Calculated properties

According to r2SCAN+rVV10 with HSE06 band edges, the point defect S$_{\mathrm{Br}}$ in monoclinic Rb$_2$(OH)Br [#11] (in the growth that favours it most) has a formation energy ΔE$_f$ with the Fermi level at the center of the bandgap of 1.51 eV.
At the r2SCAN level, the (110) surface plane of orthorhombic MgZnZrO$_4$ (magnesium zinc zirconium oxide) [#74] (half a plane of Zn termination above MgZrO$_4$) shows a change in distance of the outermost Zn atoms from the slab midplane on relaxation of -0.83 Å.
According to r2SCAN, the (100) surface plane of monoclinic MnFeB$_2$ (manganese iron boride) [#11] (MnB termination above FeB) has a γ$_{surf}$ of 2.80 J m-2.
According to r2SCAN+rVV10 with HSE06 band edges, the point defect Li$_{\mathrm{Ca}}$ in olivine-type Ca$_2$SiSe$_4$ (site 4c at 0.23 0.25 0.48, in the growth that favours it most) (remark: further charges may be stable) has an E$_{form}$ at the VBM (q = +1) of 1.43 eV, an E$_{form}$ at the VBM (q = 0) of 0.83 eV and an E$_{form}$ at the VBM (q = -1) of 1.65 eV.